Computed values

When orthorhombic C1 Ge3 Si1 (Ima2) is calculated with r2SCAN meta-GGA, the density of states within about 0.2 eV of the Fermi energy is 0.083 states/eV per atom.
When cubic Al1 Cl6 Fr2 K1 (Fm-3m) is calculated with SCAN, the theoretical energy band gap is 5.38 eV.
We ran AM05 on tetragonal Ag1 Cu1 In4 Ni6 (I4/mmm) and found that its density of states within about 0.4 eV of the Fermi energy is 0.552 states/eV per atom.
When tetragonal Mg1 Pd5 Sn1 (P4/mmm) is calculated with DFT (PBEsol), the compression modulus is 143 GPa.
We ran r2SCAN meta-GGA on tetragonal Ga5 Hf1 Mn2 (I4/mmm) (spins antiparallel between neighbouring (101) planes) and found that its density ρ is 8.457 g/cm³ and its average nearest-neighbor distance is 2.665 Å.
When tetragonal Ca1 Ni2 O4 Sb2 Se2 (I4/mmm) (uniaxial strain ε = +1.2% along [110]) is calculated with r²SCAN+rVV10, the unit-cell edge length a is 3.757 Å, the length of lattice vector c is 25.47 Å, the density ρ is 5.754 g/cm³, the average nearest-neighbor distance is 2.199 Å, the shortest center-to-vertex distance in the O coordination polyhedron is 2.085 Å and the maximum first-shell bond length around oxygen is 2.085 Å.
When orthorhombic Ag4 Mg1 Ti1 (Cmmm) (+1.5% strain along [100], no Poisson relaxation) is calculated with r2SCAN meta-GGA, the theoretical energy band gap is 0.00 eV.
When orthorhombic Ag4 Ba1 Sr2 (Immm) is calculated with TM, the density of states within about 0.2 eV of the Fermi energy is 0.506 states/eV per atom.